[DFT (r2SCAN)] aragonite-type neodymium orthoborate (101) surface, outermost layer 2 O, subsurface Nd: specific surface energy = 0.9 J/m2